Computed values

formula, symmetry, method, result
orthorhombic C2N2TiZr7, Imm2, DFT-r2SCAN, mean distance from Ti to its 3 nearest neighbours 2.150 Å
Zr3TiZn2N2, Pm, DFT-r2SCAN, mean distance from Ti to its 3 nearest neighbours 2.124 Å; mean distance from Zr to its 3 nearest neighbours 2.264 Å